DFT results

We ran transition-state theory on rev-vdW-DF2//r2SCAN+rVV10 on bis(N,N'-diisopropylacetamidinato)manganese adsorbed on amorphous Si3N4 with 4.3 NH2 and 4.3 NH per nm² (2.33 nm² cell) (remark: not checked against measurements; one patch of a glass that a learned potential made; the adsorbed molecule has a nearly broken bond; the slab has a lower form) and found that its log10 of the rate constant of molecular desorption in s⁻¹ (150 °C) is 11.2.
When the reaction RuCp2 → Ru(C5H5)* + C5H5* (RuCp2 = bis(cyclopentadienyl)ruthenium) on a-Al$_{2}$O$_{3}$ (F coverage: 7.2 nm⁻²) (surface cell area 1.11 nm², p = 10 Pa) is calculated with transition-state theory on ωB97M-V//r2SCAN+rVV10 (remark: r2SCAN+rVV10 missed its lab check on sticking probabilities; a lower path may exist; a structure isn't fully relaxed; one patch of a glass that a learned potential made; the product can fall back, so it assumes a further step that takes 1 s; the slab has a lower form), the log10 of the net rate per site in s⁻¹, ignoring competing reactions (150 °C) is -34.3, the log10 of the net rate per site in s⁻¹, ignoring competing reactions (250 °C) is -30.2, the log10 of the net rate per site in s⁻¹, ignoring competing reactions (350 °C) is -27.4 and the log10 of the net rate per site in s⁻¹, ignoring competing reactions (450 °C) is -25.3.
We ran transition-state theory on rev-vdW-DF2//r2SCAN+rVV10 on the reaction O-H* + Hf(NMe2)4 → O-Hf(NMe2)3* + HNMe2 (Hf(NMe2)4 = tetrakis(dimethylamido)hafnium) at a full inhibitor layer of pinacolborane (bound by HBpin + H* → BC6H12O2* + H2; 3.3 per nm²), less one molecule per cell, on amorphous HfO$_{2}$ with 6.7×10¹⁴ OH/cm² (surface cell area 1.19 nm², p = 10 Pa) (remark: not checked against measurements; a surface atom is drawn up, over an unknown barrier; an unconfirmed saddle; one patch of a glass that a learned potential made; the separated products may be too high; with estimated vibrations) and found that its log10 of the net rate per site in s⁻¹, ignoring competing reactions (150 °C) is -31.2, its log10 of the net rate per site in s⁻¹, ignoring competing reactions (250 °C) is -26.3 and its log10 of the net rate per site in s⁻¹, ignoring competing reactions (350 °C) is -22.9.
We ran optB88-vdW//r2SCAN+rVV10 on the reaction O-H* + Hf(OtBu)4 → O-Hf(OtBu)3* + tBuOH (Hf(OtBu)4 = tetrakis(tert-butoxo)hafnium) on TiN(111), with a full layer of O in the places of the next N, and H on one O in three (1.62 nm² cell) (remark: not checked against measurements; the gaseous product is hardly bound there) and found that its reaction energy (from the separated reactants to the adsorbed products) is -1.74 eV.
When the reaction Ru(EtCp)2 → RuC14H17* + H* (Ru(EtCp)2 = bis(ethylcyclopentadienyl)ruthenium) at a full inhibitor layer of butanethiol (bound by BuSH → C4H9S* + H*; 0.7 per nm²) on dried a-SiO$_{2}$ with strained, exposed Si sites and 1.4 free OH/nm² (surface cell area 1.45 nm², p = 10 Pa) is calculated with transition-state theory on optB88-vdW//r2SCAN+rVV10 (remark: not checked against measurements; from a constrained structure, not a true saddle; one patch of a glass that a learned potential made; the product can fall back, so it assumes a further step that takes 1 s; the slab has a lower form; with estimated vibrations), the log10 of the net rate per site in s⁻¹, ignoring competing reactions (150 °C) is -16.5, the log10 of the net rate per site in s⁻¹, ignoring competing reactions (250 °C) is -16.5 and the log10 of the net rate per site in s⁻¹, ignoring competing reactions (350 °C) is -16.4.
When the reaction [C4H9S]* + RuCpEt(CO)2 → Et* + [C4H9S]Ru(C5H5)(CO)2 (RuCpEt(CO)2 = dicarbonyl(cyclopentadienyl)(ethyl)ruthenium) at a full inhibitor layer of butanethiol (bound by BuSH → C4H9S* + ½ H2; 6.1 per nm²) on clean Cu(111) (1.48 nm² periodic slab model) is calculated with optB88-vdW//r2SCAN+rVV10 (remark: not checked against measurements; a surface atom is drawn up, over an unknown barrier; an inhibitor lifts off the surface, over an unknown barrier; from a constrained structure, not a true saddle), the transition-state energy (relative to the separated reactants) is 4.04 eV and the activation barrier (from the adsorbed state) is 4.58 eV.
We ran transition-state theory on optB88-vdW//r2SCAN+rVV10 on TiBr4 adsorbed on a full inhibitor layer of (dimethylamino)trimethylsilane (bound by SiMe3(NMe2) → SiC5H14N* + ½ H2; 1.9 per nm²) on clean Ru(0001) (1.57 nm² periodic slab model) (remark: not checked against measurements; it binds more strongly between the inhibitors; the adsorbed precursor is ionized, so this holds only at about one per cell; with estimated vibrations) and found that its Arrhenius activation energy of molecular desorption (400 °C) is 0.74 eV, its log10 of the rate constant of molecular desorption in s⁻¹ (250 °C) is 9.7, its log10 of the rate constant of molecular desorption in s⁻¹ (400 °C) is 11.3 and its log10 of the rate constant of molecular desorption in s⁻¹ (550 °C) is 12.3.
When Mo(CO)6 adsorbed on OH-terminated wurtzite ZnO(0001) with a bridging hydroxyl density of 5.6 nm⁻² (1.08 nm² periodic slab model) is calculated with ωB97M-V//r2SCAN+rVV10 (remark: not checked against measurements; the polar slab has an unscreened field), the molecular adsorption energy (negative if bound) is -0.59 eV.